Simulation summary

formula & symmetry & functional & remark & elastic stiffness coefficient c$_{11}$ [GPa] & elastic stiffness coefficient c$_{12}$ [GPa] & elastic stiffness coefficient c$_{13}$ [GPa] & elastic stiffness coefficient c$_{33}$ [GPa] & elastic stiffness coefficient c$_{44}$ [GPa] \\
\hline
V5Al3 & I4/mmm & PET-OMAD-S (machine-learned potential) & doubtful: the cell is unstable against strain in DFT & 155.2 & 192.4 & 122.7 & 236.2 & 100.7 \\
tetragonal CuCo$_3$Al$_2$ & P4/mmm & r²SCAN & doubtful & 112.1 & 173.8 & 150.2 & 177.3 & 150.8 \\